Calculated properties

compound; space group; case; functional; remark; strain normal to the (001) plane [%]
CdAs2; I4122; +2% biaxial strain in the (001) plane; DFT (PBEsol); -; -1.584
Cs3TiF7; P4/mbm; +2.4% biaxial strain in the (001) plane; DFT (PBE); -; -1.971
CoNi2Ge6; I4/mmm, no. 139; -1% biaxial strain in the (001) plane; DFT (PBE); -; 1.233
TiNbC2; P4/mmm, no. 123; +4.5% biaxial strain in the (001) plane; DFT (PBEsol); -; -1.690
MgNiH2; P4/mmm, no. 123; +2% biaxial strain in the (001) plane; DFT (PBEsol); doubtful; -1.724
K2TaNbO6; P4mm, no. 99; +1.6% biaxial strain in the (001) plane; DFT (PBE); -; -1.605
CuFeOTe; P4/nmm; +1.2% biaxial strain in the (001) plane; rev-vdW-DF2; -; -0.660
TlAlH4; I4/mcm; +1.5% biaxial strain in the (001) plane; DFT (PBE); -; -1.386